Relaxed structures from a DFT study of a free-standing 0.93 nm thick (0001) film of Ti (P63/mmc); 4 atomic layers

They can include metastable forms, forms that only their symmetry keeps from distorting, and reference structures, such as a clean host or a free molecule. Many lattices were held, and may come from another functional.

A film (4 Ti atoms), relaxed in PBEsol:
4
Lattice="2.9357 0 0 1.4679 2.5424 0 0 0 22" pbc="T T F"
Ti 2.936 1.695 7.7
Ti 1.468 0.847 9.804
Ti 2.936 1.695 12.196
Ti 1.468 0.847 14.3

A film (4 Ti atoms), relaxed in r2SCAN:
4
Lattice="2.9357 0 0 1.4679 2.5424 0 0 0 22" pbc="T T F"
Ti 2.936 1.695 7.629
Ti 1.468 0.847 9.775
Ti 2.936 1.695 12.225
Ti 1.468 0.847 14.371

A film (4 Ti atoms, net moment 2.3 μB), relaxed in r2SCAN:
4
Lattice="2.9357 0 0 1.4679 2.5424 0 0 0 22" pbc="T T F"
Ti 2.936 1.695 7.576
Ti 1.468 0.847 9.763
Ti 2.936 1.695 12.237
Ti 1.468 0.847 14.424
